DFT results

CaEu₄O₅ [I4/m] was studied in r²SCAN, where its elongation of the equilibrium crystal habit equals 1, its flatness of the Wulff construction equals 1.01, its weighted surface energy γ̄ (Wulff shape) equals 0.67 J/m^2, its formation energy at a particle size of 5 nm equals -2.947 eV/atom, its equilibrium morphology sphericity equals 0.81 and its contribution of {001} to the surface area of the equilibrium crystal shape (ECS) equals 32 %.

TiMoB₂ [Amm2] was studied in r²SCAN, where its elongation of the equilibrium crystal habit equals 1.01, its flatness of the Wulff construction equals 1.07, its surface area fraction of the dominant form on the equilibrium crystal shape equals 48 %, its weighted surface energy γ̄ (Wulff shape) equals 3.411 J/m^2, its formation energy at a particle size of 5 nm equals -0.584 eV/atom and its equilibrium morphology sphericity equals 0.94.

Within r2SCAN+rVV10, Ca3Cu6Sn5 [Immm] is found to have an elongation of the equilibrium crystal habit of 1.1, a flatness of the Wulff construction of 1.094, a surface area fraction of the dominant form on the equilibrium crystal shape of 20 %, a weighted surface energy γ̄ (Wulff shape) of 1.05 J/m^2, a formation energy at a particle size of 5 nm of -0.193 eV/atom and an equilibrium morphology sphericity of 0.96.

CePtSi2 [Cmcm] was studied in r²SCAN, where its elongation of the equilibrium crystal habit equals 1.09, its flatness of the Wulff construction equals 1.032, its weighted surface energy γ̄ (Wulff shape) equals 1.35 J/m^2, its formation energy at a particle size of 5 nm equals -0.869 eV/atom and its equilibrium morphology sphericity equals 0.96.

Within r2SCAN+rVV10, Pt2Mo-type MoNi2 [Immm] is found to have an elongation of the equilibrium crystal habit of 1.01, a flatness of the Wulff construction of 1.078, a surface area fraction of the dominant form on the equilibrium crystal shape of 34 %, a weighted surface energy γ̄ (Wulff shape) of 3.12 J/m^2, a formation energy at a particle size of 5 nm of 0.249 eV/atom and an equilibrium morphology sphericity of 0.95.

Within r²SCAN, Lu₆Ge₄O₁₇ [P2/c] is found to have an elongation of the equilibrium crystal habit of 1.03, a flatness of the Wulff construction of 1.136, a surface area fraction of the dominant form on the equilibrium crystal shape of 27 %, a weighted surface energy γ̄ (Wulff shape) of 1.32 J/m^2, a formation energy at a particle size of 5 nm of -2.868 eV/atom and an equilibrium morphology sphericity of 0.93.

Within r2SCAN+rVV10, zinc-blende CdSe [F-43m] is found to have an elongation of the equilibrium crystal habit of 1, a flatness of the Wulff construction of 1, a weighted surface energy γ̄ (Wulff shape) of 0.482 J/m^2, a formation energy at a particle size of 5 nm of -0.615 eV/atom and an equilibrium morphology sphericity of 0.92.

HgZnSn₂As₄ [I4̄] was studied in r2SCAN+rVV10, where its elongation of the equilibrium crystal habit equals 1.12, its flatness of the Wulff construction equals 1, its weighted surface energy γ̄ (Wulff shape) equals 0.70 J/m^2, its formation energy at a particle size of 5 nm equals 0.007 eV/atom, its equilibrium morphology sphericity equals 0.97 and its contribution of {001} to the surface area of the equilibrium crystal shape (ECS) equals 3.9 %.

Within r²SCAN, Ni₂TaAl [Fm3̄m] is found to have an elongation of the equilibrium crystal habit of 1, a flatness of the Wulff construction of 1, a weighted surface energy γ̄ (Wulff shape) of 2.262 J/m^2, a formation energy at a particle size of 5 nm of -0.239 eV/atom and an equilibrium morphology sphericity of 0.94.

barium aluminum pentafluoride [P2₁2₁2₁] was studied in r²SCAN, where its elongation of the equilibrium crystal habit equals 1.09, its flatness of the Wulff construction equals 1.05, its surface area fraction of the dominant form on the equilibrium crystal shape equals 58 %, its weighted surface energy γ̄ (Wulff shape) equals 0.424 J/m^2, its formation energy at a particle size of 5 nm equals -4.017 eV/atom and its equilibrium morphology sphericity equals 0.83.

Within r²SCAN, LNO327-2222 [Cmcm] is found to have an elongation of the equilibrium crystal habit of 1.04, a flatness of the Wulff construction of 1.19, a surface area fraction of the dominant form on the equilibrium crystal shape of 32 %, a weighted surface energy γ̄ (Wulff shape) of 1.19 J/m^2, a formation energy at a particle size of 5 nm of -2.658 eV/atom and an equilibrium morphology sphericity of 0.95.

Within r2SCAN+rVV10, GeSe3 [P21/m] is found to have an elongation of the equilibrium crystal habit of 1.04, a flatness of the Wulff construction of 1.12, a surface area fraction of the dominant form on the equilibrium crystal shape of 25 %, a weighted surface energy γ̄ (Wulff shape) of 0.25 J/m^2, a formation energy at a particle size of 5 nm of -0.001 eV/atom and an equilibrium morphology sphericity of 0.90.